First-principles data

| crystal | system | theory | remark | BE(F 1s) relative to E_vac of the surface prior to adsorption (single-line experimental calibration) [eV] |
|---|---|---|---|---|
| clean monoclinic HfO2(-111) slab | F atom (bonded to C, and to Hf of the surface) of intact adsorbed CHF3, surface coverage 0.76 nm⁻² | r²SCAN ΔSCF on r²SCAN+rVV10 geometries | its lab check passed, but had no case like this | 693.83 |